transition-state theory on r2SCAN+rVV10 predicts that the reaction O-H* + Hf(OiPr)4 → O-Hf(OiPr)3* + iPrOH (Hf(OiPr)4 = tetraisopropoxohafnium) on TiN(111) capped by 1 ML O in the next-layer N positions, with one in three O bearing H (surface cell area 1.62 nm², p = 10 Pa) (remark: not checked against measurements) has a Arrhenius activation energy of desorption of the gaseous product (250 °C) of 1.32 eV, a log10 of the prefactor of desorption of the gaseous product in s⁻¹ (250 °C) of 19.1 and a log10 of the rate constant of desorption of the gaseous product in s⁻¹ (250 °C) of 6.4.